Task: estimate the DFT (r2SCAN) result for hexagonal La10Si8O3 [P6/mmm].
Answer: volume-normalised absorption cross-section of a small spherical particle in water over 400–700 nm 15 μm²/μm³ and volume-normalised absorption cross-section of a small spherical particle in water over 700–1350 nm 5.0 μm²/μm³

Q: What does DFT (r2SCAN) give for rhombohedral Ba2Pt6InGa [R-3m]?
A: The volume-normalised absorption cross-section of a small spherical particle in water over 400–700 nm is 17 μm²/μm³ and the volume-normalised absorption cross-section of a small spherical particle in water over 700–1350 nm is 4.7 μm²/μm³.

Task: estimate the DFT (r2SCAN) result for rhombohedral Sc3MgCu4 [R-3m].
Answer: volume-normalised absorption cross-section of a small spherical particle in water over 400–700 nm 29 μm²/μm³ and volume-normalised absorption cross-section of a small spherical particle in water over 700–1350 nm 6.2 μm²/μm³

Task: estimate the DFT (r2SCAN) result for trigonal Au2Zn7 [P-3m1].
Answer: volume-normalised absorption cross-section of a small spherical particle in water over 400–700 nm 8.7 μm²/μm³ and volume-normalised absorption cross-section of a small spherical particle in water over 700–1350 nm 2.6 μm²/μm³

Task: estimate the DFT (r2SCAN) result for monoclinic Mg3Au4Al2 [C2/m].
Answer: volume-normalised absorption cross-section of a small spherical particle in water over 400–700 nm 15 μm²/μm³ and volume-normalised absorption cross-section of a small spherical particle in water over 700–1350 nm 2.7 μm²/μm³

Task: estimate the r2SCAN+rVV10 result for cubic Pd4InSb12 [Im-3].
Answer: volume-normalised absorption cross-section of a small spherical particle in water over 400–700 nm 12 μm²/μm³ and volume-normalised absorption cross-section of a small spherical particle in water over 700–1350 nm 4.8 μm²/μm³

Q: What does DFT (r2SCAN) give for orthorhombic Pd3Se [Cmcm]?
A: The volume-normalised absorption cross-section of a small spherical particle in water over 400–700 nm is 19 μm²/μm³ and the volume-normalised absorption cross-section of a small spherical particle in water over 700–1350 nm is 5.3 μm²/μm³.

Task: estimate the DFT (r2SCAN) result for monoclinic Y4Pd2InGe4 [C2/m].
Answer: volume-normalised absorption cross-section of a small spherical particle in water over 400–700 nm 13 μm²/μm³ and volume-normalised absorption cross-section of a small spherical particle in water over 700–1350 nm 4.4 μm²/μm³

Task: estimate the DFT (r2SCAN) result for cubic LaYbZn2 [Fm-3m].
Answer: volume-normalised absorption cross-section of a small spherical particle in water over 400–700 nm 18 μm²/μm³ and volume-normalised absorption cross-section of a small spherical particle in water over 700–1350 nm 6.2 μm²/μm³

Task: estimate the DFT (r2SCAN) result for YAg4Zn2 [I4/mmm].
Answer: volume-normalised absorption cross-section of a small spherical particle in water over 400–700 nm 22 μm²/μm³ and volume-normalised absorption cross-section of a small spherical particle in water over 700–1350 nm 4.1 μm²/μm³

Task: estimate the DFT (r2SCAN) result for orthorhombic Sr5LaAg6 [Immm].
Answer: volume-normalised absorption cross-section of a small spherical particle in water over 400–700 nm 32 μm²/μm³ and volume-normalised absorption cross-section of a small spherical particle in water over 700–1350 nm 13 μm²/μm³

Q: What does DFT (r2SCAN) give for orthorhombic Sc6RuZn5 [Cmmm]?
A: The volume-normalised absorption cross-section of a small spherical particle in water over 400–700 nm is 16 μm²/μm³ and the volume-normalised absorption cross-section of a small spherical particle in water over 700–1350 nm is 8.3 μm²/μm³.

Q: What does DFT (r2SCAN) give for tetragonal Hf2MnAg [P4/mmm]?
A: The volume-normalised absorption cross-section of a small spherical particle in water over 400–700 nm is 12 μm²/μm³ and the volume-normalised absorption cross-section of a small spherical particle in water over 700–1350 nm is 6.2 μm²/μm³.

Q: What does DFT (r2SCAN) give for BaCu5AgP2 [P4/mmm]?
A: The volume-normalised absorption cross-section of a small spherical particle in water over 400–700 nm is 19 μm²/μm³ and the volume-normalised absorption cross-section of a small spherical particle in water over 700–1350 nm is 9.5 μm²/μm³.

Q: What does DFT (r2SCAN) give for Y2ZrRu [Imm2]?
A: The volume-normalised absorption cross-section of a small spherical particle in water over 400–700 nm is 16 μm²/μm³ and the volume-normalised absorption cross-section of a small spherical particle in water over 700–1350 nm is 5.4 μm²/μm³.

Q: What does DFT (r2SCAN) give for rhombohedral Nb2W3Mo2 [R-3m]?
A: The volume-normalised absorption cross-section of a small spherical particle in water over 400–700 nm is 11 μm²/μm³ and the volume-normalised absorption cross-section of a small spherical particle in water over 700–1350 nm is 4.0 μm²/μm³.

Q: What does DFT (r2SCAN) give for tetragonal Nb2Pt9Ag [P4/mmm]?
A: The volume-normalised absorption cross-section of a small spherical particle in water over 400–700 nm is 7.7 μm²/μm³ and the volume-normalised absorption cross-section of a small spherical particle in water over 700–1350 nm is 2.5 μm²/μm³.

Task: estimate the DFT (r2SCAN) result for Hf2N [R-3m].
Answer: volume-normalised absorption cross-section of a small spherical particle in water over 400–700 nm 18 μm²/μm³ and volume-normalised absorption cross-section of a small spherical particle in water over 700–1350 nm 6.5 μm²/μm³

Q: What does DFT (r2SCAN) give for tetragonal SrNiSi3 [I4mm]?
A: The volume-normalised absorption cross-section of a small spherical particle in water over 400–700 nm is 13 μm²/μm³ and the volume-normalised absorption cross-section of a small spherical particle in water over 700–1350 nm is 5.8 μm²/μm³.

Task: estimate the DFT (r2SCAN) result for WNi4Ir [F-43m].
Answer: volume-normalised absorption cross-section of a small spherical particle in water over 400–700 nm 9.6 μm²/μm³ and volume-normalised absorption cross-section of a small spherical particle in water over 700–1350 nm 2.5 μm²/μm³

Task: estimate the DFT (r2SCAN) result for rhombohedral Hf3N [R-3c].
Answer: volume-normalised absorption cross-section of a small spherical particle in water over 400–700 nm 15 μm²/μm³ and volume-normalised absorption cross-section of a small spherical particle in water over 700–1350 nm 4.9 μm²/μm³

Task: estimate the DFT (r2SCAN) result for orthorhombic Y6PdAu5 [Cmmm].
Answer: volume-normalised absorption cross-section of a small spherical particle in water over 400–700 nm 32 μm²/μm³ and volume-normalised absorption cross-section of a small spherical particle in water over 700–1350 nm 5.7 μm²/μm³

Task: estimate the DFT (r2SCAN) result for tetragonal Ba2PdGa3Sn4 [P-4m2].
Answer: volume-normalised absorption cross-section of a small spherical particle in water over 400–700 nm 15 μm²/μm³ and volume-normalised absorption cross-section of a small spherical particle in water over 700–1350 nm 5.2 μm²/μm³

Q: What does DFT (r2SCAN) give for rhombohedral Sr3LaPt8 [R3m]?
A: The volume-normalised absorption cross-section of a small spherical particle in water over 400–700 nm is 18 μm²/μm³ and the volume-normalised absorption cross-section of a small spherical particle in water over 700–1350 nm is 4.8 μm²/μm³.

Task: estimate the r2SCAN+rVV10 result for In2Bi [I4/mmm].
Answer: volume-normalised absorption cross-section of a small spherical particle in water over 400–700 nm 8.0 μm²/μm³ and volume-normalised absorption cross-section of a small spherical particle in water over 700–1350 nm 1.8 μm²/μm³

Task: estimate the DFT (r2SCAN) result for orthorhombic ZrCuZn2 [Cmcm].
Answer: volume-normalised absorption cross-section of a small spherical particle in water over 400–700 nm 15 μm²/μm³ and volume-normalised absorption cross-section of a small spherical particle in water over 700–1350 nm 4.9 μm²/μm³

Task: estimate the DFT (r2SCAN) result for orthorhombic Ru2Zn3Sn2 [Pnma].
Answer: volume-normalised absorption cross-section of a small spherical particle in water over 400–700 nm 11 μm²/μm³ and volume-normalised absorption cross-section of a small spherical particle in water over 700–1350 nm 5.9 μm²/μm³

Q: What does r2SCAN+rVV10 give for Bi2Te3-type In2Te3?
A: The volume-normalised absorption cross-section of a small spherical particle in water over 400–700 nm is 12 μm²/μm³ and the volume-normalised absorption cross-section of a small spherical particle in water over 700–1350 nm is 4.4 μm²/μm³.

Task: estimate the DFT (r2SCAN) result for BaZn3Al3 [P21/m].
Answer: volume-normalised absorption cross-section of a small spherical particle in water over 400–700 nm 10 μm²/μm³ and volume-normalised absorption cross-section of a small spherical particle in water over 700–1350 nm 3.6 μm²/μm³

Task: estimate the DFT (r2SCAN) result for hexagonal MgIr6Si4 [P-6m2].
Answer: volume-normalised absorption cross-section of a small spherical particle in water over 400–700 nm 14 μm²/μm³ and volume-normalised absorption cross-section of a small spherical particle in water over 700–1350 nm 4.7 μm²/μm³

Q: What does DFT (r2SCAN) give for orthorhombic Ca3Pt2In [Immm]?
A: The volume-normalised absorption cross-section of a small spherical particle in water over 400–700 nm is 23 μm²/μm³ and the volume-normalised absorption cross-section of a small spherical particle in water over 700–1350 nm is 9.1 μm²/μm³.

Q: What does DFT (r2SCAN) give for tetragonal Au5GaSn [P4/mmm]?
A: The volume-normalised absorption cross-section of a small spherical particle in water over 400–700 nm is 21 μm²/μm³ and the volume-normalised absorption cross-section of a small spherical particle in water over 700–1350 nm is 1.9 μm²/μm³.